According to ωB97X-D3(BJ), an intermediate of the gas-phase protolysis Rh(hfac)(CO)2 + (CH3)2NNH2 → Rh(CH3N(CH3)NH)(CO)2 + Hhfac (singlet, whose only reacting bonds are the old H-N and the new Rh-N; Hhfac: hexafluoroacetylacetone (enol), hfac: hexafluoroacetylacetonate) has a r_Rh–O (bond cleaved in the reaction) of 4.08 Å, a MBO(Rh–O) for the bond broken during the reaction of 0.00, a r_H–N (bond cleaved in the reaction) of 1.06 Å, a MBO(H–N) for the bond broken during the reaction of 0.86, a Rh–N distance (bond formed in the reaction) of 2.04 Å and a MBO of the Rh–N bond that forms in the reaction of 0.85.